First-principles data

DFT-PBE predicts that monoclinic ZnSiN2 (space group P21/c) has a lattice constant a of 5.373 Å, a lattice constant b of 6.272 Å, a lattice constant c of 5.311 Å, a density of 4.512 g/cm³, a mean distance to the nearest neighbour of 1.818 Å and a β of the conventional cell of 92.45 °.
SevenNet-0 (machine-learned potential) gives hexagonal ordered HfRuAs0.5P0.5 (space group P-6) an elastic constant C44 of 40.16 GPa.